[rev-vdW-DF2//r2SCAN+rVV10] bare Ru(0001), (cyclopentadienyl)tris(dimethylamido)hafnium adsorbed on a full inhibitor layer of isopropanol (bound by iPrOH → C3H7O* + ½ H2; 3.8 per nm²), 1.57 nm² cell (remark: not checked against measurements): molecular adsorption energy (negative if bound) = -0.54 eV
[LAK on r2SCAN geometries] amorphous phase of In-Ga-Zn-O with 3:1:1 cation stoichiometry, O atom (bonded to 1 In, 1 Ga and 1 Zn; 3.44 Å from the defect) at interstitial H (charge +1; as a hydroxyl; nearest metals In at 2.6 Å, In at 2.6 Å, In at 3.0 Å, Ga at 3.2 Å and In at 3.8 Å) (remark: such values missed their lab check; a learned potential made the glass): quadrupole coupling C_Q of ¹⁷O = -3.52 MHz